Computed values

Q: What does r2SCAN meta-GGA give for CuNi2O4 [Cmmm]?
A: The crystallographic density D$_{x}$ is 6.07 g/cm3, the energy relative to competing phases is 179 meV atom⁻¹, the cohesive energy is 4.34 eV/atom and the total DOS at the Fermi energy is 0.29 per eV per atom.